Simulation summary

Q: What does HSE06 give for Te substituting for Al in Al2O3 (space group Pbcn) (1 in 16)?
A: The a is 7.073 angstrom, the cell length b is 4.887 angstrom, the unit cell dimension c is 5.011 angstrom, the average bond length at the dopant site (6 nearest neighbors) is 2.230 angstrom and the relative change in mean atomic volume is 4.653 %.